First-principles data

Crystal, Space group, System, Functional, Remark, Result
Pt3Cd2, P4/m, -, r2SCAN, -, density 16.17 g/cm³; energy above competing phases 17 meV/atom; cohesive energy 4.16 eV/atom; states at Fermi level 0.43 per eV per atom
Sm4N2S3, C2/m, -, "r²SCAN with the gap of HSE06, with independent particles", -, film's extinction coefficient k at 193 nm 1.49; film's refractive index n at 193 nm 2.39
CuZn2AlSe4, I-42m, -, HSE06, -, formation energy -0.84 eV/atom
spinel MnFe2O4, Fd-3m, -, HSE06, -, calculated least direct gap 1.34 eV
AgCdGaTe3, Cc, temperature: 300, "derived from AMSET without the carriers' screening of phonons (r²SCAN's bands fitted to HSE06's, with spin-orbit coupling), and from the phonons' Boltzmann equation (r²SCAN+rVV10)", -, peak figure of merit with electrons at 600 K for the lattice scaled from 300 K 0.389
Nd3GaTe2, Immm, -, r2SCAN, -, free path beyond which half of the heat is carried at 300 K by the Boltzmann equation in r2SCAN 40.0 nm; share of the heat-carrying phonons' scattering that is by four-phonon collisions at 300 K by the Boltzmann equation in r2SCAN 11.9 %
diopside (calcium magnesium metasilicate), C2/c, -, r2SCAN, -, lattice thermal conductivity in r2SCAN at 300 K in the best direction 10.47 W/(m K)
(C4H4N2)(C2I2), P-1, -, r²SCAN+rVV10, -, density 2.81 g/cm³; energy above competing phases 530 meV/atom; cohesive energy 4.55 eV/atom
scheelite-type zirconium germanate, -, temperature: 300, Boltzmann equation in PBEsol, -, "mean lattice thermal conductivity at 300 K by the Boltzmann equation in PBEsol 11.37 W/(m K); lattice thermal conductivity in its worst direction at 300 K by the Boltzmann equation in PBEsol 8.44 W/(m K); ratio of the best direction's lattice thermal conductivity to the worst's at 300 K by the Boltzmann equation in PBEsol 1.52; mean width of the phonons, as a share of their frequency, at 300 K by the Boltzmann equation in PBEsol 1.30 %; share of the lattice thermal conductivity that is tunnelling between modes at 300 K by the Boltzmann equation in PBEsol 4.00 %"
La2Te(0 0 1) surface, I4/mmm, -, r²SCAN+rVV10, -, surface energy 0.91 J/m2
tau-MnAl, P4/mmm, -, time-dependent r²SCAN, -, main peak of electron energy loss by TDDFT 17.8 eV
Ca2VCl6, C2/m, -, r²SCAN+U+rVV10, the magnetic order is undecided, largest atomic moment 2.52 μB; magnetisation 0.15 T; lead of parallel spins over the best other order 0.0 meV per magnetic atom
PdCd6, Cmcm, (011) surface, r2SCAN, -, surface energy 0.75 J/m2
Ni3(PO4)(P2O7), P21/c, "gap: HSE06, wavelength: 365, period: 100, width: 30, height: 150", "r²SCAN with the gap of HSE06, with independent particles", -, film's refractive index n at 365 nm 1.88; film's extinction coefficient k at 365 nm 0.22
Zr3SnO8(1 0 5) surface, I-42m, -, r²SCAN+rVV10, -, surface energy 1.73 J/m2
LaMg4Ni, Pmma, -, r2SCAN, -, density 3.58 g/cm³; energy above competing phases 17 meV/atom; cohesive energy 2.71 eV/atom; states at Fermi level 0.68 per eV per atom
SrRu2Ge2, I4/mmm, -, r2SCAN, -, magnetic moment 0.00 μB/atom
PbTi2O6, C2/m, -, r2SCAN, -, formation energy -2.52 eV/atom
CsLaZnTe3, Cmcm, -, r²SCAN+rVV10, -, formation energy -1.35 eV/atom
Sc2Fe3Al(10-10) surface, P63/mmc, -, r2SCAN, -, surface energy 1.88 J/m2
CaPbZr2O6, P1, -, r2SCAN, -, magnetic moment 0.00 μB/atom
epsilon-Fe2N-type tungsten semicarbide, -, "wavelength: 633, thickness: 10", "PBEsol, from the optical spectrum", -, plasma energy of the free electrons 5.01 eV
Zr2ZnN, Cmcm, -, r2SCAN, -, formation energy -1.15 eV/atom
Ca2PbGe2(2 0 1) surface, P4/mbm, -, r2SCAN, -, work function 3.59 eV
Mg2Sn2AsP3, C2, "temperature: 300, mass of: As, mass: 31.0", "Boltzmann equation in r²SCAN+rVV10, with As's mass set to 31", -, "share of the lattice thermal conductivity that is tunnelling between modes at 300 K by the Boltzmann equation in r2SCAN, with one element's mass changed 0.53 %; share of the heat-carrying phonons' scattering that is by four-phonon collisions at 300 K by the Boltzmann equation in r2SCAN, with one element's mass changed 8.3 %; free path beyond which half of the heat is carried at 300 K by the Boltzmann equation in r2SCAN, with one element's mass changed 216.4 nm; lattice thermal conductivity along a at 300 K by the Boltzmann equation in r2SCAN, with one element's mass changed 17.62 W/(m K); lattice thermal conductivity along b at 300 K by the Boltzmann equation in r2SCAN, with one element's mass changed 14.96 W/(m K); lattice thermal conductivity along c at 300 K by the Boltzmann equation in r2SCAN, with one element's mass changed 15.36 W/(m K)"
Nb8Fe(1 1 1) surface, Fmmm, without spin polarization, r2SCAN, -, surface energy 2.54 J/m2
NiVO4, C2/m, -, r²SCAN+U, -, shear modulus 56 GPa; Young's modulus 147 GPa
ordered Ga0.25Al0.75N, Pmn21, -, "G0W0@r²SCAN, with spin-orbit coupling where it matters, at 300 K", -, density-of-states mass of the holes by G0W0 1.87 mₑ
strontium gallium tantalate, I4/m, -, "HSE06, on the structure from r²SCANh, of the electrons alone, at long wavelengths", -, refractive index in HSE06 1.996; birefringence in HSE06 0.007
In3S4, R-3m, -, r2SCAN, -, least plasma energy over polarisations 1.08 eV; ratio of the second-greatest to the greatest of the three principal plasma energies 1; share of sunlight that a flat surface absorbs 62 %; transmittance of daylight through a film 10 nm thick 79 %; plasmonic quality −ε1/ε2 at 633 nm 0.00; reflectance at 633 nm 23 %
Zr5Pb3O, P63/mcm, -, "Eliashberg theory (on r²SCAN's linear response, with PBEsol's spin-orbit correction)", -, "Sommerfeld coefficient γ in r2SCAN, with any correction for spin-orbit coupling 29.88 mJ/(mol K²); superconducting temperature by anisotropic Eliashberg theory in r2SCAN, with any correction for spin-orbit coupling 14.6 K; electron-phonon coupling λ 1.05; superconducting temperature by isotropic Eliashberg theory 11.4 K; London penetration depth without defects 104 nm; coherence length without defects in r2SCAN, with any correction for spin-orbit coupling 15 nm"
HgGeTe, Imm2, -, r²SCAN+rVV10, -, bulk modulus 44 GPa